According to DD-r2SCANH with spin-orbit coupling, Cu2BeGeS4 in I-42m has a calculated band gap of 1.52 eV. At the HSE06 hybrid DFT level, CaZrTeO6 in P312 shows a calculated band gap of 4.57 eV. At the r2SCAN meta-GGA level, stannite CuZn2GaSe4 in I-42m shows a calculated band gap of 1.04 eV. At the HSE06 hybrid DFT level, SrCd2As2 in P-3m1 shows a calculated band gap of 0.93 eV. At the HSE06 hybrid DFT level, La2MgNiO6 in R-3 shows a calculated band gap of 2.70 eV. At the HSE06 hybrid DFT level, Li2SnI6 in P-31m shows a calculated band gap of 1.40 eV. At the HSE06 hybrid DFT level, SrTe3O8 in P42/m shows a calculated band gap of 3.72 eV. According to G0W0 with spin-orbit coupling, Ba8AuSb5 in I-4 has a calculated band gap of 1.02 eV. According to r2SCAN+rVV10, Y4TeS2 in Cmcm has a calculated band gap of 0.00 eV. At the r2SCAN+rVV10 level, CoHg8As7P8 in P1 shows a calculated band gap of 0.22 eV. According to r2SCANh, Ba15FeP48 in P1 has a calculated band gap of 1.49 eV. According to QSGW, Ca3BN3 in P4/mmm has a calculated band gap of 2.51 eV.